Computed values

CsBiFe2O5 (space group P4/mmm)
functional: r²SCAN+rVV10
magnetic moment: 0.00 μ_B/atom

Co2O3 (space group R-3c), no spin
functional: DFT-PBE
volumetric mass density: 6.36 g/cm³
cohesive energy Ec: 4.92 eV/atom
lab value: Co2O3 (hexagonal): density 5.18 g/cm³

Cs6Te2S (space group P-3m1)
functional: DFT-PBE
calculated direct band gap: 2.04 eV

beta-K2Te2
functional: hybrid DFT (HSE06)
calculated energy band gap: 1.45 eV